First-principles data

| Compound | Space group | Method | Result |
|---|---|---|---|
| Ca2NiRhO6 | P2_1/c, #14 | r²SCAN+U | ΔE to next VB (same spin) 0.00 eV |
| Mo2CrPd8 | C2/m | r2SCAN meta-GGA | Bader partial charge averaged over Mo sites 0.84 e; Bader partial charge averaged over Cr sites 1.00 e; Bader partial charge averaged over Pd sites -0.33 e |
| RbK2MoS4 | C2, #5 | HSE06 hybrid DFT | calculated bandgap 0.29 eV |
| Zr6SiTe2 | P-62m | r2SCAN meta-GGA | real part of the dielectric function at 633 nm -5.2; ε_2 at 633 nm 32 |
| Na2CaMgF6 | P21/c | r2SCAN meta-GGA | NN Mg–F separation 1.97 angstrom; NN Ca–F separation 2.21 angstrom; NN Na–F separation 2.28 angstrom |
| La5Sn2NTe | P4/mmm, #123 | r²SCAN+rVV10 | orbital-resolved DOS at E_F for Te 5p (eV⁻¹ per Te atom) 0.034 |
| BaPdAl3 | Cmcm, #63 | r2SCAN meta-GGA | spectral reflectance R(λ) at 450 nm 43 %; spectral reflectance R(λ) at 550 nm 53 %; spectral reflectance R(λ) at 633 nm 57 %; spectral reflectance R(λ) at 650 nm 58 % |
| ScWC2 | P6_3/mmc, #194 | r2SCAN meta-GGA | Bader partial charge averaged over Sc sites 1.71 e; Bader partial charge averaged over W sites 1.67 e; Bader partial charge averaged over C sites -1.69 e |
| KIn5Cl6 | C2/m, #12 | r²SCAN+rVV10 | convex hull distance ΔE_hull 76 meV per atom; atomization energy per atom 3.00 eV/atom; calculated density 3.86 g/cm3 |
| Pd5Zn6 | Immm, #71 | r2SCAN meta-GGA | volume per atom 14.7 A^3/atom |
| RbU(BO3)2 | R-3 | r²SCAN+U | G 22.7 GPa; modulus of elasticity 57.8 GPa; Poisson's ratio ν 0.28; calculated density 4.93 g/cm3; inverse volume compressibility 32.3 GPa; universal elastic anisotropy index 4.8 |
| Mg2Ag6Al | P4_2/mnm, #136 | r2SCAN meta-GGA | electron occupation of the 4d subshell per silver atom 9.8; E_F-referenced center of mass of the occupied Ag 4d partial DOS -5.32 eV; electron occupation of the 3p subshell per aluminum atom 3.0; E_F-referenced center of mass of the occupied Al 3p partial DOS -3.34 eV |
| SrCaLa2Se4 | P2/m, #10 | r²SCAN+rVV10 | ratio of absorption cross-section to particle volume for a small sphere suspended in water at wavelengths of 400 to 700 nm 10 μm²/μm³; ratio of absorption cross-section to particle volume for a small sphere suspended in water at wavelengths of 700 to 1350 nm 27 μm²/μm³ |
| TaSb3O8 | P1, #1 | r2SCAN meta-GGA | calculated bandgap 2.60 eV |
| C15H16INO | P-1, #2 | r²SCAN+rVV10 | conduction-band effective mass 2.80 mₑ |
| Ta5CrFe4 | P4/mmm, #123 | r2SCAN meta-GGA | plasma frequency ω_p 3.97 eV; √⟨v_F²⟩ 3.88 ×10⁵ m/s; resistivity–mean free path product (ρλ) 13.2 ×10⁻¹⁶ Ω m²; minimum plasma energy ħω_p 3.18 eV; largest principal plasma frequency 4.31 eV; electrical resistivity times electron mean free path (ρ·λ) for transport along the best axis 11.0 ×10⁻¹⁶ Ω m² |